Calculated properties

Lu₃Co₂Zn (P4/mmm, no. 123); DFT-PBEsol; lattice parameter a: 3.243 Å; c lattice constant: 10.12 Å; crystallographic density D_x: 11.05 g/cm^3; average nearest-neighbor distance: 2.803 Å
SiPb (I-4m2, no. 119); DFT-PBEsol; volume per atom: 23 Å³/atom
NO₂ (P-1, no. 2), P = 1.5 GPa; RS-DDH; calculated smallest direct gap: 6.193 eV
ordered Co₂Sn₀.₅Ge₀.₅ (Pmc2₁, no. 26); DFT-PBEsol; volume per atom: 12 Å³/atom
KAuSe (P4/nmm, no. 129); DFT-PBEsol; ΔE_f: -0.5 eV atom⁻¹
SnB₂TiO₆ (R-3, no. 148); DFT-r2SCAN; ΔE_f: -2.5 eV atom⁻¹
Al₅BP₆ (C2/m, no. 12); SevenNet-0 (machine-learned potential); bulk modulus: 96 GPa
Au₆CuAl₂ (C2/m, no. 12), +1.2% biaxial strain parallel to (001); MACE-MPA-0 (machine-learned potential); volume per atom: 17 Å³/atom
Ca₃Au₂Zn₂Sb₄ (P-3m1, no. 164), -2.4% biaxial strain parallel to (0001); DFT-r2SCAN; volume per atom: 25 Å³/atom
W₄Mn₃ (R-3m, no. 166); SevenNet-0 (machine-learned potential); bulk modulus: 228 GPa
Mg₂Cd₃S₃Te₂ (R3m, no. 160); DFT-PBEsol; lowest zone-center optical phonon frequency (negative if imaginary): 23.60 cm^-1
Ti2Ir3Ni2Al3 (P4mm); r2SCAN+rVV10 (remark: doubtful: it includes the strain energy of another functional's geometry); ΔE_f: -0.8 eV atom⁻¹